Within r²SCAN, a (010) slab of orthorhombic Ge1 Mn2 Pt5 (space group Pbam) is found to have a work function of 5.00 eV.
Within r2SCAN+rVV10, the (041) surface of PaZr2 (space group Cmcm) is found to have a work function of 3.74 eV.
Within r²SCAN, a (114) slab of tetragonal Ga1 Rh2 Zr1 (space group I4/mmm) is found to have a work function of 3.94 eV.
Within r²SCAN, a (103) slab of MoSi2-type Ti2Zn is found to have a work function of 4.41 eV.
A (11-20) slab of hexagonal Fe3 Ge1 Mn2 (space group P6_3/mmc) was studied in r²SCAN, where its work function equals 3.72 eV.
A (010) slab of orthorhombic Au1 Ca2 N1 (space group Cmcm) was studied in r2SCAN+rVV10, where its work function equals 3.99 eV.
Within r²SCAN, a (211) slab of tetragonal B1 Mo1 Ta1 (space group P4/mbm) is found to have a work function of 4.44 eV.
The (011) surface of TiCu3 (space group Pmmn) was studied in r²SCAN, where its work function equals 4.74 eV.
Within r²SCAN, a (112) slab of tetragonal Ge2 Li2 Pr1 (space group I4/mmm) is found to have a work function of 3.69 eV.
Within vdW-DF3-opt2, the (01-13) surface of 1T-SiTe2 (space group P-3m1) is found to have a work function of 4.96 eV.
A (01-12) slab of rhombohedral Na6 Pb2 Pd1 (space group R-3m) was studied in r²SCAN, where its work function equals 2.65 eV.
A (100) slab of cubic As1 Ba1 Pt1 (space group P2_13) was studied in r²SCAN, where its work function equals 2.83 eV.
Within r²SCAN, the (131) surface of Sc5S6 (space group C2/m) is found to have a work function of 3.14 eV.
Within r²SCAN, a (015) slab of orthorhombic Ge4 Pd4 Pr3 (space group Immm) is found to have a work function of 3.60 eV.
A (121) slab of orthorhombic Ge4 Sc2 Ta3 (space group Pnma) was studied in r²SCAN, where its work function equals 4.40 eV.
A (110) slab of cubic La3 N1 Sn1 (space group Pm-3m) was studied in r²SCAN, where its work function equals 2.26 eV.
The (011) surface of Ho2Ir2Zn (space group Immm) was studied in r²SCAN, where its work function equals 3.89 eV.
Within r²SCAN, the (10-12) surface of Ti4SiN3 (space group P63/mmc) is found to have a work function of 3.37 eV.
Within r²SCAN, a (310) slab of tetragonal N4 Zn1 Zr8 (space group I4/m) is found to have a work function of 3.57 eV.
A (103) slab of tetragonal B2 Fe2 Y1 (space group I4/mmm) was studied in r²SCAN, where its work function equals 3.25 eV.
The (100) surface of LaNiSb2 (space group P4/nmm) (no spin) was studied in r2SCAN+rVV10, where its work function equals 3.80 eV.
A (101) slab of tetragonal Al2 La1 Pt2 (space group P4/nmm) was studied in r²SCAN, where its work function equals 3.15 eV.
Within GGA-PBEsol, a (101) slab of orthorhombic Te1 Ti2 (space group Pnma) is found to have a work function of 3.49 eV.
Within r²SCAN, a (221) slab of cubic Sn1 Ti6 Zn1 (space group Pm-3) is found to have a work function of 3.77 eV.
Within r²SCAN, the (100) surface of Lu3Si4 (space group Immm) is found to have a work function of 3.69 eV.
Within r²SCAN, a (001) slab of orthorhombic Ga1 Gd1 Pd2 (space group Pnma) is found to have a work function of 3.53 eV.
The (116) surface of MgPd2Cu (space group I4/mmm) was studied in r²SCAN, where its work function equals 4.15 eV.
Within r²SCAN, a (111) slab of B11 TiAu is found to have a work function of 4.08 eV.
A (110) slab of tetragonal N1 Ta2 Ti1 (space group P4/nmm) was studied in r²SCAN, where its work function equals 4.17 eV.
A (110) slab of tetragonal Be2 Ti3 (space group P4/mbm) was studied in r²SCAN, where its work function equals 3.49 eV.
Within GGA-PBEsol, a (0001) slab of hexagonal Au1 N4 Ti5 (space group P6_3/mmc) is found to have a work function of 4.11 eV.
Within r²SCAN, the (112) surface of Ta3Ru3Pt2 (space group Pmmm) is found to have a work function of 4.92 eV.